Calculated properties

Compound & Symmetry & Case & Method & Result \\
\hline
sodium nickel oxide Na$_{6}$Ni$_{2}$O$_{5}$ & P4$_{2}$/mnm & - & PBE+U & lattice constant a 6.057 Å; lattice constant c 10.80 Å \\
ordered Ta$_{0.5}$Nb$_{0.5}$C & Cm & uniaxially strained by +0.5% along [001] & DFT-PBEsol & lattice constant a 16.33 Å; lattice constant b 3.141 Å; lattice constant c 5.469 Å; density 11.24 g/cm³; mean distance to the nearest neighbour 2.216 Å; shortest distance from C to its first shell of neighbours 2.210 Å \\